Computed values

formula, symmetry, case, functional, remark, result
"dissociative electron ionisation of an isolated SiFBrI2 molecule into SiBrI2⁺, atomic fluorine and 2 outgoing electrons", -, -, r²SCAN-D4//ωB97X-D3(BJ), not checked against measurements, thermochemical threshold E_th(0 K) 13.48 eV
α-cristobalite SiO2(101) with 4.9 single silanols per nm², -, "reaction O-AlMe(OiPr)* + NH2 → O-Al(OiPr)(CH2)* + NH3 (hydrogen abstraction by a radical; following O-H* + AlMe2(OiPr) → O-AlMe(OiPr)* + CH4; the grafted Al is bonded to one O and one OH of the surface), 1.63 nm² cell", RPBE//r²SCAN+rVV10, not checked against measurements; no other adsorption site was searched, E(pre-reaction complex) − E(surface) − E(gas-phase reactant) 0.00 eV
4H-silicon carbide, -, "oxygen–oxygen complex (O_i–O_i), 4H polytype, charge -1, spin 1/2, about C1 symmetry, nucleus: C with 4 Si at 1.87 to 1.92 Å, 4.56 Å from the atom with the most spin", HSE06, this charge is never the stable one, isotropic ¹³C hyperfine coupling constant 20.6 MHz; ¹³C anisotropic hyperfine parameter b (A∥ = a + 2b) 6.43 MHz; net spin within the atom's Voronoi cell 0.059 electrons; s-orbital spin population in the atom's PAW sphere 0.004 electrons; p-projected spin magnetization within the atom's PAW sphere 0.035 electrons
cyclo[CH2CH2CH2CH2CH2CH2](ads) → cyclo[CH2CH2CH2CH2CH2CH](ads) + H(ads) on the Si-terminated (111) surface of C54-TiSi2, -, -, r²SCAN+rVV10//rev-vdW-DF2, not checked against measurements, "reaction energy relative to isolated adsorbed species, without coadsorbate interactions 0.03 eV"
gaseous SnCl3(OH)⁻, -, "doublet, anion of: trichloro(hydroxo)tin", ωB97X-D3(BJ), -, center-to-ligand d_min(Sn–Cl) 2.399 Å; largest Sn–Cl separation between centre and ligand 2.528 Å; d(Sn–O) 1.983 Å; smallest angle between two Sn–Cl bonds at the same Sn atom 101 deg; maximum bond angle θ(Cl-Sn-Cl) 155 deg; minimum Cl-Sn-O angle 91 deg
gaseous SiH2I2, -, name: diiodosilane, PBE0-D3(BJ)//ωB97X-D3(BJ), -, vertical ionisation energy (VIE) 9.33 eV
clean (110) facet of W, -, "MoF6 adsorbed on a full inhibitor layer of butanethiol (bound by BuSH → C4H9* + S* + ½ H2; 2.7 per nm²), in-plane cell area 1.48 nm²", r²SCAN+rVV10, "the inhibitors move aside, over an unknown barrier", nearest-neighbor distance from the molecule's F to surface W 2.08 Å; elevation of the precursor's Mo above the highest non-hydrogen atom of the undisturbed layer -0.8 Å; sum of the Bader net atomic charges over the adsorbed molecule -1.57 e
amorphous HfO2 with 6.7 OH/nm², -, "inhibitor layer of hexamethyldisilazane (bound by SiMe3(NHSiMe3) + H* → SiC3H9* + SiC3H11N), surface cell area 1.19 nm², 0.8 molecules nm⁻²", r²SCAN+rVV10, one patch of a glass that a learned potential made; this layer may not form, slab E_HOMO (vacuum level = 0) -5.70 eV; E_LUMO of the slab relative to E_vac -1.42 eV
amorphous In-Zn-O with In:Zn = 1:1, -, "In atom (bonded to 4 O and 1 H; to 4 O without the defect; 2.31 Å from the defect) at interstitial H (charge -1; as H on metal; nearest metals Zn at 1.6 Å, In at 2.1 Å, In at 2.3 Å, Zn at 2.6 Å and Zn at 3.1 Å)", HSE06 on r²SCAN geometries, "such values missed their lab check, which had only other elements; a learned potential made the glass; usually not the lowest form at this charge; includes a lasting rearrangement of the glass", ¹¹⁵In C_Q 239 MHz
"bare Au(100) following bromine adsorption, 5.9 × 10¹⁴ cm⁻² Br added", -, 1.34 nm² slab cell, r²SCAN+rVV10, -, "mean net atomic charge (Bader) of added Br with 2 Au neighbors -0.27 e; r(Br-Au), average bond length for added Br atoms bonded to 2 Au 2.586 Å"
the reaction Ir(EtCp)(CO)2* + O* → Ir(CO)2* + cyclo[C(CH2CH3)(O)CHCHCHCH]* on Ir(111), -, -, harmonic transition-state theory on r²SCAN+rVV10//rev-vdW-DF2, "the same calculation in rev-vdW-DF2 missed its lab check on barriers; the saddle is only one stage's, and another may be higher; a lower path, on which other bonds change too, may exist; a much lower path may exist; DFT didn't follow the whole path", "log10 of the forward reaction rate per site in s⁻¹ at unit coverages and 200 °C -2.6; log10 of the forward reaction rate per site in s⁻¹ at unit coverages and 300 °C 0.1; log10 of the forward reaction rate per site in s⁻¹ at unit coverages and 400 °C 2.1; common logarithm of the rate constant of the back reaction in s⁻¹ per site, at 300 °C and unit coverages 2.5"
single W-for-Al substitution 2.1 Å under the mixed Al–Ru termination of RuAl(110), -, -, r²SCAN+rVV10 on rescaled rev-vdW-DF2 geometries, the same calculation in rev-vdW-DF2 missed its lab check on pure metals; the slab may have a lower magnetic state, "E_sub (W replacing Al, solid W and Al as references) 0.28 eV; energy of segregation from the corresponding site 4.2 Å deep to this site (negative if favorable) -0.01 eV"
clean TiN(100) surface, -, "reaction Ru(tmm)(CO)3 → RuC7H6O3* (in which its C bonds to the surface's N; Ru(tmm)(CO)3 = tricarbonyl(trimethylenemethane)ruthenium), in-plane cell area 1.16 nm²", r²SCAN+rVV10, -, newly formed C-N bond length in the product 1.39 Å
CH3CH2CH3 on the Hf/N-terminated (100) surface of HfN, -, -, rev-vdW-DF2, this method missed its lab check on binding energies; the program warned about an electronic state, "ΔG_ads (harmonic approximation, 200 °C, 10 Pa) 0.73 eV; ΔG_ads (harmonic approximation, 300 °C, 10 Pa) 0.95 eV; ΔG_ads (harmonic approximation, 400 °C, 10 Pa) 1.17 eV"
initially bare cubic TaN(100) with 2.6 N per nm² removed and 3 F put in place of each, -, 0.77 nm² slab cell, rev-vdW-DF2//r²SCAN+rVV10, r2SCAN+rVV10's magnetism here may be an artefact; the starting surface has a lower form, work function 5.55 eV; shift in work function (ΔΦ) caused by the surface modification 2.04 eV
transition state of the gas-phase reaction MoO2Br2 + Si(NH2)(OSiH3)3 → MoO2(NHSi(OSiH3)3)Br + HBr, -, singlet path; second reactant: a molecular model of an amino group on oxide; surface modeled: silicon oxynitride, ωB97X-D3(BJ), "another of the model's groups binds in the highest saddle, which may lie too low", absolute value of the imaginary frequency 218 cm^-1; r(Mo–O) for the extra bond linking the two reactants 2.36 Å; Mayer bond order for the additional inter-reactant Mo-O bond 0.20; total Hirshfeld charge of the reactant 1 fragment -0.01 e
aqueous cleavage of the Sn-O bond of Sn(CH3)(OH)2-OSn(OH)2CH3 (a cluster model of a tin-oxo resist) by HO2⁻ (keeping its O-O bond), -, "1 M etchant, 3 more waters treated explicitly, bond from the metal to the incoming group forms first", PBE0-D3(BJ)/SMD//B3LYP-D4, "this method missed its lab check; no saddle was found, so a constrained structure stands in for it; includes the metal's uptake of water; the metal may hold too few waters; forms with a further bridge, which can be much lower, were left out", free energy at 25 °C of the third activated complex (cleavage of the Sn-O bond) with the separated reactants taken as zero -7.0 kJ/mol
first transition state in the aqueous cleavage of the Si-As bond of SiH2(OH)-AsH2 (a cluster model of arsenic-doped silicon) by HF, -, "3 further explicit waters, etchant at 1 mol/L, associative path; at this point: Si-F forms and 2 H transfers", ωB97M-V/SMD//B3LYP-D4, -, Wiberg bond index (WBI) for the Si-As bond to the departing group 0.91; central Si atomic charge (IAO) 1.00 e; charge of the departing As atom in the intrinsic atomic orbital basis -0.16 e; WBI of the forming Si–F bond 0.32
reaction NH* + O* → OH* + N* on Al-terminated γ-TiAl(110), -, -, r²SCAN+rVV10//rev-vdW-DF2, not checked against measurements; the slab's lower magnetic state isn't used, "reaction energy relative to isolated adsorbed species, without coadsorbate interactions 0.59 eV"
"β-Si3N4(0001) (6.0 NH2/nm², 6.0 NH/nm²)", -, "C atom (in C9H21O3Ti; bonded to H, O and 2 C; one of 3 alike) of the adsorbed product of the step N-H* + Ti(OiPr)4 → N-Ti(OiPr)3* + iPrOH, adsorbed at an areal density of 0.67/nm²", r²SCAN on r²SCAN+rVV10 geometries, the product may have lower forms, "ground-state Bader charge of C 0.56 e; final-state Bader charge of C, including the core-hole charge -0.55 e; number of electrons gained by the adsorbate on core-hole formation from Bader analysis, which overestimates the charge transfer 0.13; spread of the C 1s initial-state shifts across like atoms (highest minus lowest) 0.18 eV"
isolated MgO(210) slab of 19 cation planes built from the B1 (Fm-3m) phase, -, without adsorbed species, r²SCAN+rVV10, not checked against measurements, "interlayer spacing between cation layers 1 and 2 (numbered from the surface, averaged over both faces) 0.956 Å; interlayer spacing between cation layers 2 and 3 (numbered from the surface, averaged over both faces) 0.731 Å; interlayer spacing between cation layers 3 and 4 (numbered from the surface, averaged over both faces) 1.084 Å; interlayer spacing between cation layers 4 and 5 (numbered from the surface, averaged over both faces) 0.909 Å; interlayer spacing between cation layers 5 and 6 (numbered from the surface, averaged over both faces) 0.929 Å; interlayer spacing between cation layers 6 and 7 (numbered from the surface, averaged over both faces) 0.943 Å"
the Σ19 (331)[1-10] symmetric tilt grain boundary in diamond-cubic C, -, -, r2SCAN, not checked against measurements, "reversible work of separation into plain, relaxed crystal faces 7.91 J/m²; bulk work of separation W_sep for the same planes as the GB 9.74 J/m²"
"dissociative electron ionisation of an isolated InF(NH2)2 molecule into In(NH2)2⁺, atomic fluorine and 2 outgoing electrons", -, -, CCSD(T)//ωB97X-D3(BJ), not checked against measurements, thermochemical threshold E_th(0 K) 11.64 eV
an adlayer of OH on Al/Co-terminated CoAl(110), -, 0.91 nm² cell, rev-vdW-DF2, the surface itself rearranges; lies above a mixture of thinner and denser layers in rev-vdW-DF2, "work function Φ at 11.0 nm⁻² 2.65 eV; adsorbate Bader charge, averaged over the adlayer, at 11.0 adsorbates/nm² -0.84 e"
one Kr atom on free-standing monolayer h-BN with a six-atom hole (one ring) whose 6 rim atoms each carry one H, -, physisorbed configuration, r²SCAN+rVV10, -, absolute height relative to the sheet midplane 2.70 Å; lateral distance from the defect center 0.09 Å; atoms-in-molecules (Bader) charge of the krypton atom 0.00 e; d_min(guest Kr–sheet H) 3.30 Å; displacement of the most displaced sheet atom 0.21 Å; net spin moment 0.00 μB
Σ59 (553)[1-10] symmetric tilt grain boundary in diamond-cubic Si, -, -, r2SCAN, not checked against measurements, bulk work of separation W_sep for the same planes as the GB 3.35 J/m²
L12 scandium trialuminide, -, substitutional tantalum impurity at the aluminum site (TaAl), PBEsol, not checked against measurements, "V_rel 6.4 Å^3; min. slope of formation energy vs. (001) in-plane biaxial tensile strain across orientational variants of the defect -80 meV/%; biaxial strain coefficient of the defect formation energy ((001) plane, tensile positive), highest value over all orientations -14 meV/%; lowest slope of formation energy vs. tensile strain among defect orientations, uniaxial stress along [100] -60 meV/%; dE_f/dε for uniaxial stress ∥ [100] (ε > 0 in tension, max. over orientations) -6 meV/%"
"a-InGaZnO4 (low density, 4.75 g/cc)", -, "O atom (bonded to 1 In and 2 Ga; to 2 In and 2 Ga without the defect; 3.39 Å from the defect) at an O vacancy holding one H (charge -1; as H on metal; the missing O was bonded to 1 In, 1 Ga and 1 Zn; nearest metals In at 2.0 Å, Zn at 2.0 Å, Ga at 2.0 Å, Ga at 3.0 Å and Zn at 3.7 Å)", LAK on r²SCAN geometries, "such values missed their lab check; a learned potential made the glass; it may ionize in a larger cell; metals trap two of the electrons, and in HSE06 such forms are almost never as stable as charge +1", ¹⁷O NMR quadrupolar coupling parameter C_Q 4.46 MHz
the aqueous cleavage of the Si-N bond of Si(OSiH3)3-NHSiH3 (a cluster model of silicon oxynitride) by HF2⁻, -, "3 further explicit waters, etchant at 1 mol/L, associative path", r²SCAN-D4/SMD//B3LYP-D4, this method missed its lab check; ωB97M-V's Si-N barriers are far below those from measured etch rates, "ΔG‡(25 °C, largest rise from reactants or any earlier minimum) 40.1 kJ/mol; lg(k/s⁻¹) per bond from Eyring theory at 25 °C and c(etchant) = 1 mol/L 5.8"
gaseous ZrCl2(OH)2, -, name: dichlorodihydroxozirconium, binary-encounter-Bethe (BEB) theory on Hartree-Fock orbitals with an ωB97M-V threshold, not checked against measurements; Hartree-Fock's electronic state may differ from DFT's, "k_iz (Maxwellian, T_e = 2 eV) 1.7e-16 m³/s; k_iz (Maxwellian, T_e = 3 eV) 1.8e-15 m³/s; k_iz (Maxwellian, T_e = 5 eV) 1.4e-14 m³/s; k_iz (Maxwellian, T_e = 10 eV) 8.3e-14 m³/s"
B-Nb2O5, C2/c, Sn on Nb's site, DD-RSH-CAM, -, "shortest Sn–O separation, defect charge +1 1.93 Å; tin displacement from the lattice site in the +1 charge state 0.23 Å; shortest Sn–O separation, defect charge 0 2.00 Å; tin displacement from the lattice site in the 0 charge state 0.21 Å; shortest Sn–O separation, defect charge -1 1.97 Å; tin displacement from the lattice site in the -1 charge state 0.12 Å"
SiH3Br adsorbed on Mo(110), -, -, rev-vdW-DF2, "this method missed its lab check; some starts fell apart, so it may be short-lived", "adsorption energy (negative values indicate binding) -2.55 eV; ΔE_f (vs. SiH4(g), HBr(g), H2(g)) -3.28 eV"